First-principles data

With hybrid DFT (HSE06), we obtain for a film, in (10-10) orientation, of HfNbCSn (approximately 8 Å thick, with Pb on the outermost Sn sites) a density of electronic states g(E) within roughly 0.2 eV on either side of the Fermi level of 0.496 states/eV per atom. Calculations on a (100)-oriented Ta₂RuPt surface (No. 139) (8.1-Å-thick slab) with r2SCAN+D3(BJ)-ATM+SOC yield a density of electronic states g(E) within roughly 0.2 eV on either side of the Fermi level of 0.952 states/eV per atom. Calculations on the (11-20) surface of BaPd2Au (R-3m) (11.6 Å film) with v2-sregTM yield a density of electronic states g(E) within roughly 0.2 eV on either side of the Fermi level of 0.384 states/eV per atom. With vdW-DF3-opt1, we obtain for V₃Ru₂ (No. 123) a density of electronic states g(E) within roughly 0.2 eV on either side of the Fermi level of 1.156 states/eV per atom. Calculations on a (001)-oriented CrCo₄ surface (No. 87) (3.4-Å-thick slab) with hybrid DFT (HSE06) (remark: doubtful: the cells may be in different spin or electronic states, so their differences needn't come from the stated change) yield a density of electronic states g(E) within roughly 0.2 eV on either side of the Fermi level of 0.260 states/eV per atom, a spin polarization ratio near the Fermi energy of -1.57 % and a largest on-site spin moment of 3.933 μB. Calculations on a (100)-oriented Nb₂WMo₆ surface (No. 12) (12.1-Å-thick slab) with DFT (r2SCAN) yield a density of electronic states g(E) within roughly 0.2 eV on either side of the Fermi level of 0.637 states/eV per atom. Calculations on a (110)-oriented MgSc₃Ru₂ surface (No. 123) (9.1-Å-thick slab) with DFT (r2SCAN) (remark: doubtful) yield a density of electronic states g(E) within roughly 0.2 eV on either side of the Fermi level of 0.797 states/eV per atom. Calculations on a (10-10)-oriented Sr₃AuIn₃Ge₂ surface (No. 189) (13.0-Å-thick slab) with BLYP yield a density of electronic states g(E) within roughly 0.2 eV on either side of the Fermi level of 0.440 states/eV per atom. With HSE12, we obtain for the (11-20) surface of RhPtCu2 (R3m) (8.0 Å film) (remark: doubtful) a density of electronic states g(E) within roughly 0.2 eV on either side of the Fermi level of 0.431 states/eV per atom. With PBEsol+SOC, we obtain for a (10-10)-oriented Ta₂CoAl₃ surface (No. 194) (4.4-Å-thick slab) a density of electronic states g(E) within roughly 0.2 eV on either side of the Fermi level of 0.883 states/eV per atom, a largest on-site spin moment of 0.462 μB and a largest magnitude of the atomic orbital moment μL of 0.068 μB. Calculations on the (11-20) surface of HfTaVC2 (R3m) (9.3 Å film) with hybrid DFT (HSE06) yield a density of electronic states g(E) within roughly 0.2 eV on either side of the Fermi level of 0.293 states/eV per atom. With DFT (PBEsol), we obtain for CoCuAl5 (R3m) a density of electronic states g(E) within roughly 0.2 eV on either side of the Fermi level of 0.430 states/eV per atom, a spin polarization ratio near the Fermi energy of -12.20 % and a largest on-site spin moment of 0.593 μB.